Calculated properties

- Al2SbAs in P-4m2: DFT (PBEsol) bulk elastic modulus 62 GPa
- NaBiSn2O6 in No. 146: DFT (PBEsol) bulk elastic modulus 126 GPa
- ordered YSc0.5In0.5N2 in No. 8: DFT (PBE) bulk elastic modulus 158 GPa
- InAlAsSb in Pmm2: DFT (PBE) bulk elastic modulus 46 GPa